Calculated properties

PBEsol predicts that Ca on the Ba site (Ca_Ba) in Ba2N2At (P-1) (1 of 12 replaced) has a ΔE_sub of 0.5 eV.
r²SCAN predicts that Ga on the Au site (Ga_Au) (14-fold site) in Au8Ni4Ca (C2/m) (1 of 16 replaced) has a ΔE_sub of -0.3 eV.
PET-OMat-S (machine-learned potential) gives Zr on the vanadium site (Zr_V) (next to 1 Rh and 13 V) in RhV7 (I4/mmm) (1 of 28 replaced) a ΔE_sub of 1.3 eV.
r²SCAN predicts that As on the N site (As_N) in manganese(II) carbodiimide (R-3m) (1 of 16 replaced) has a ΔE_sub of 3.4 eV.
r²SCAN gives Ag substituting for Mg in BaCa2Mg2Sn2 (R-3m) (1 in 8) a ΔE_sub of -0.3 eV.
AM05 gives Cd on the Cu site (Cd_Cu) in CuLa2LiO2S2 (P-4m2) (1 of 4 replaced) (remark: doubtful: it includes the strain energy of another functional's geometry) a ΔE_sub of 1.4 eV.
WC gives Al on the Ge site (Al_Ge) (site 1 of 11) in SnGe11 (Pm) (1 of 44 replaced) (remark: doubtful: it includes the strain energy of another functional's geometry) a ΔE_sub of 0.2 eV.
r²SCAN gives Ca on the Mg site (Ca_Mg) in GaAuMg2Sr (I4mm) (1 of 10 replaced) a ΔE_sub of 0.2 eV.
PBEsol gives Ge on the Al site (Ge_Al) (12-fold site) in Al3C (R-3m) (1 of 21 replaced) a ΔE_sub of -0.1 eV.
rVV10 gives Sb substituting for Se (site 1 of 3) in W2SSe3 (Pmm2) (1 in 12) (remark: doubtful) a ΔE_sub of 2.1 eV.
r²SCAN predicts that Cd substituting for Mg in Mg3Pd2Ag3 (P-62m) (1 in 9) has a ΔE_sub of 0.4 eV.
rVV10 predicts that Bi substituting for Ta (site 1 of 2) in 4Hb-TaSe2 (P63/mmc) (1 in 16) (remark: doubtful: the cells may differ in a second way, such as a distortion that only some of them made, so their differences needn't come from the stated change) has a ΔE_sub of 2.9 eV.
HSE06 gives As on the S site (As_S) in AuLaSTe (Pbcm) (1 of 8 replaced) (remark: doubtful: it includes the strain energy of another functional's geometry) a ΔE_sub of 2.3 eV.
PET-OMat-S (machine-learned potential) predicts that In on the Ga site (In_Ga) in GaNiTi4N2 (P-6m2) (1 of 4 replaced) has a ΔE_sub of 0.7 eV.
PBEsol predicts that Ge substituting for Pd in kotulskite (PdTe) (P63/mmc) (1 in 16) (remark: doubtful) has a ΔE_sub of 1.0 eV.
PBEsol gives Ti on the In site (Ti_In) (next to 3 As and 1 P) in Ga3In4P3As4 (Cm) (1 of 12 replaced) a ΔE_sub of -0.1 eV.